Simulation summary

BaZnSbP (space group P4/nmm, tetragonal) / r²SCAN+rVV10 / net magnetic moment μ: 0.00 Bohr magnetons per atom
Y2NiCoO6 (space group R-3, rhombohedral) / r²SCAN+U / net magnetic moment μ: 0.30 Bohr magnetons per atom
Pd5TlP (space group P4/mmm) / r2SCAN / net magnetic moment μ: 0.00 Bohr magnetons per atom
Fe3Si (space group P63/mmc) / r2SCAN / net magnetic moment μ: 1.79 Bohr magnetons per atom [lab value: Fe3Si (D0_3 (AlFe3 type), Fm-3m): saturation moment per atom = 1.21 μB (6.5 K)]
RbNaTiTe3 (space group Cmcm, orthorhombic) / r²SCAN+rVV10 / net magnetic moment μ: 0.00 Bohr magnetons per atom
SnICl (space group Imma, orthorhombic) / r²SCAN+rVV10 / net magnetic moment μ: 0.00 Bohr magnetons per atom
LiThCuP2 (space group P-3m1) / r2SCAN / net magnetic moment μ: 0.00 Bohr magnetons per atom
NiNbTe5 (space group Cmcm, orthorhombic) / r²SCAN+rVV10 / net magnetic moment μ: 0.00 Bohr magnetons per atom
SrMnSn (space group P4/nmm, tetragonal) / r²SCAN+rVV10 / net magnetic moment μ: 0.00 Bohr magnetons per atom
InPbBi (space group P-6m2, hexagonal) / r2SCAN / net magnetic moment μ: 0.00 Bohr magnetons per atom
Mg3ZnO4 (space group Pmn21) / r2SCAN / net magnetic moment μ: 0.00 Bohr magnetons per atom
BeP2O6 (space group P43212) / r2SCAN / net magnetic moment μ: 0.00 Bohr magnetons per atom
MnCu2P2 (space group P-4m2, tetragonal) / PBE / net magnetic moment μ: 0.00 Bohr magnetons per atom
LiYZn4 (space group Cmmm) / PBEsol / net magnetic moment μ: 0.00 Bohr magnetons per atom
UBC (space group Cmcm, orthorhombic) / r2SCAN / net magnetic moment μ: 0.00 Bohr magnetons per atom
Sr3Tl2Ge (space group Cmcm) / r²SCAN+rVV10 / net magnetic moment μ: 0.00 Bohr magnetons per atom
LiBH4 (space group P63mc, hexagonal) / r2SCAN / net magnetic moment μ: 0.00 Bohr magnetons per atom
Ti3GeN2 (space group R3m, rhombohedral) / r2SCAN / net magnetic moment μ: 0.00 Bohr magnetons per atom
Sr2ScIn3O8 (space group Pmn21, orthorhombic) / r2SCAN / net magnetic moment μ: 0.00 Bohr magnetons per atom
Ba2Si3O8 (space group P21/c, monoclinic) / r2SCAN / net magnetic moment μ: 0.00 Bohr magnetons per atom
MgTeCl6 (space group P-31m, trigonal) / r²SCAN+rVV10 / net magnetic moment μ: 0.00 Bohr magnetons per atom
CeThRh2Sb2 (space group P-4m2, tetragonal) / r2SCAN / net magnetic moment μ: 0.00 Bohr magnetons per atom
LuRh7 (space group Fm-3m) / PBEsol / net magnetic moment μ: 0.00 Bohr magnetons per atom
LuMnFe2Be2 (space group Cmmm, orthorhombic) / r2SCAN / net magnetic moment μ: 1.15 Bohr magnetons per atom
KNbO3 (space group Pnma) / PBEsol / net magnetic moment μ: 0.00 Bohr magnetons per atom
Hf3Bi (space group I4/mmm) / r2SCAN / net magnetic moment μ: 0.13 Bohr magnetons per atom
Ga3(NH3)2Cl7 (space group P1, triclinic) / r²SCAN+D4 / net magnetic moment μ: 0.00 Bohr magnetons per atom
CaZnGaSiP (space group P3m1) / r2SCAN / net magnetic moment μ: 0.00 Bohr magnetons per atom
CsYCdTe3 (space group Cmcm, orthorhombic) / r²SCAN+rVV10 / net magnetic moment μ: 0.00 Bohr magnetons per atom
CdAl2Se4 (space group Fd-3m) / r²SCAN+rVV10 / net magnetic moment μ: 0.00 Bohr magnetons per atom
KCdSb (space group P63/mmc, hexagonal) / r2SCAN / net magnetic moment μ: 0.00 Bohr magnetons per atom
Th2GeAs (space group P4/mmm) / r2SCAN / net magnetic moment μ: 0.00 Bohr magnetons per atom